Simulation summary

Calculations on CHC* → CH* + C* on the Ni-terminated δ-Ni2Si(100) surface (b < a < c) with harmonic transition-state theory on r2SCAN+rVV10//rev-vdW-DF2 (remark: the same calculation in rev-vdW-DF2 missed its lab check on barriers) yield a log10 k_fwd (s⁻¹) at 200 °C of -6.2, a log10 k_fwd (s⁻¹) at 300 °C of -2.9, a log10 k_fwd (s⁻¹) at 400 °C of -0.6 and a log10 of the reverse rate constant in s⁻¹ at 300 °C, per site at unit coverages of 3.9.
With harmonic transition-state theory on RPBE//rev-vdW-DF2, we obtain for the reaction Ru(cymene)(chd)* → Ru(cyclo[C(CH(CH3)2)CHCHC(CH2)CHCH])(chd)* + H* on Ru(0001) precovered with 5.7 NH per nm² (1.59 nm² cell, chd: 1,3-cyclohexadiene, cymene: p-cymene) (remark: may be too fast, as any rise to the separated fragments isn't counted; the reactant is unbound in this method, so this means little) a log10 k_fwd (s⁻¹) at 200 °C of -6.8, a log10 k_fwd (s⁻¹) at 300 °C of -3.5 and a log10 k_fwd (s⁻¹) at 400 °C of -1.2.